First-principles data

[r²SCAN+rVV10] adsorbed Mo cluster of size n = 4 on Ag(111), unreacted with the surface (remark: this method missed its lab check; rests on an intact structure that is metastable against reacting with the surface): energy of the heaped or upright form less the flat-lying form = 0.93 eV
[RPBE] Pt_5 cluster on the clean distorted cubic TaN(100) surface, unreacted with the surface (remark: the same calculation in r2SCAN+rVV10 missed its lab check; a soft, vacancy-free slab, unlike the real crystal): energy of the heaped or upright form less the flat-lying form = 1.63 eV